| Formula | Case | Theory | Remark | ZPE correction to E_ads (before reaction) [eV] |
|---|---|---|---|---|
| β-Si₃N₄(0001) with surface group densities of 6.0 nm⁻² for OH and 6.0 nm⁻² for NH | etch step (*N)2(*NH)Si(OH) + HCl(g) → (*N)2SiCl(OH)···*NH2 (HCl adding across the Si-N back bond (to *NH)), periodic slab with a lateral area of 1.50 nm² | r²SCAN+rVV10 | the surface is metastable, as it has a lower form | 0.05 |